First-principles data

When CaZr2Ir2 in I4/mmm is calculated with HSE06, the bulk modulus K is 126 GPa.
When trigonal RaAlO6I in P312 is calculated with PET-MAD-S 1.6 (machine-learned potential), the bulk modulus K is 93 GPa.
We ran PBEsol on orthorhombic Ta2NbAsN2 in Amm2 and found that its bulk modulus K is 273 GPa.
We ran PBEsol on tetragonal K2CaCdBi2 in P-4m2 and found that its bulk modulus K is 21 GPa.
We ran MACE-MPA-0 (machine-learned potential) on YLu3O8 in Cm and found that its bulk modulus K is 165 GPa.
When CoMoF6 in R-3 is calculated with PET-OMat-S (machine-learned potential) (remark: not the ground state), the bulk modulus K is 26 GPa.
When tetragonal TaRu3AlZn in I4/mmm is calculated with MACE-MPA-0 (machine-learned potential), the bulk modulus K is 202 GPa.
We ran PET-OMAD-S (machine-learned potential) on HfV2C2 in R-3m and found that its bulk modulus K is 215 GPa.
When tetragonal Ti2IrSi3 in P4/mmm is calculated with PET-OMat-S (machine-learned potential), the bulk modulus K is 159 GPa.
When trigonal SrSc2ZrO6 in P-3m1 is calculated with PET-OMAD-S (machine-learned potential), the bulk modulus K is 145 GPa.
We ran MACE-MPA-0 (machine-learned potential) on orthorhombic Ta5Mo in Cmmm and found that its bulk modulus K is 221 GPa.
When orthorhombic Hg3ZnSeSTe2 in Amm2 is calculated with Stillinger-Weber (force field), the bulk modulus K is 54 GPa.
We ran PBEsol on orthorhombic Mg2GeO4 in Imma and found that its bulk modulus K is 156 GPa. Experimentally, Mg2GeO4 (phase not stated) has a bulk modulus of 179 GPa.
We ran PBEsol on orthorhombic Zn5S2Se2Te in Imm2 and found that its bulk modulus K is 66 GPa.
We ran PBEsol on rhombohedral LaZnAsN in R3m and found that its bulk modulus K is 79 GPa.
We ran MACE-MPA-0 (machine-learned potential) on hexagonal TiV4AlC2 in P-6m2 and found that its bulk modulus K is 204 GPa.
We ran SevenNet-l3i5 (machine-learned potential) on orthorhombic Sr2CuAgF8 in Fmmm and found that its bulk modulus K is 57 GPa.
When tetragonal LiBaInSb2 in I-4m2 is calculated with PET-OMat-S (machine-learned potential), the bulk modulus K is 32 GPa.
When LaAgGa2Al in I-4m2 is calculated with HSE06, the bulk modulus K is 81 GPa.
We ran SevenNet-0 (machine-learned potential) on rhombohedral PbCd5S6 in R3 and found that its bulk modulus K is 47 GPa.
We ran PBEsol on NbAu3 in P4/mmm and found that its bulk modulus K is 185 GPa.
When cubic Ni2AuPb in Fm-3m is calculated with PBEsol, the bulk modulus K is 151 GPa.
When orthorhombic HfNbC in Pmn21 is calculated with PET-OMat-S (machine-learned potential) (remark: doubtful: the cell is unstable against strain in DFT), the bulk modulus K is 209 GPa.
We ran LDA on Cu2InGaTe4 in I-42m and found that its bulk modulus K is 56 GPa.
When rhombohedral Cd2In2O5 in R3m is calculated with MACE-MPA-0 (machine-learned potential), the bulk modulus K is 117 GPa.
We ran PBEsol on monoclinic CaIn2SiGe in C2/m and found that its bulk modulus K is 52 GPa.
When tetragonal SrNiSi in P4/nmm is calculated with PBEsol, the bulk modulus K is 30 GPa.
We ran rVV10 on V3Se2 in I4/mmm and found that its bulk modulus K is 69 GPa.
We ran PBEsol on rhombohedral CsBaSrO6I in R3 and found that its bulk modulus K is 50 GPa.
When orthorhombic CaIn2O4 in Cmcm is calculated with SevenNet-l3i5+D3(BJ) (machine-learned potential), the bulk modulus K is 135 GPa.
We ran PBEsol on Rb3KS2 in P-4m2 and found that its bulk modulus K is 18 GPa.
When hexagonal Mg4IrPdGe2 in P-6m2 is calculated with MACE-MPA-0 (machine-learned potential), the bulk modulus K is 86 GPa.